Computed values

Formula; Case; Method; Remark; Free surface segregation energy E_seg (bulk Mo substitutional reference, most stable site on either fracture surface, exothermic negative) [eV]
Cu solute at the bcc Mo Σ5 (001) twist grain boundary; one solute atom per 0.99 nm²; DFT-r2SCAN; not checked against measurements; -1.66